InN (indium nitride) [P-6m2], initialized in the P-6m2 phase by PBEsol (remark: doubtful: it includes the strain energy of another functional's geometry) → energy relative to the wurtzite structure 359.1 meV/atom
Ge2Y2Te5 [P-3m1], +3% biaxial strain in the (0001) plane, other dimensions held by HSE06@PBE → theoretical smallest direct gap 1.298 eV
KLaO6Sn2 [Amm2], (010) in-plane biaxial strain of +1% by PBEsol (remark: doubtful) → hole mass (harmonic mean over directions) 2.012 m_e
Ga5PAs3Sb [R3m] by HSE06 → theoretical band gap 0.40 eV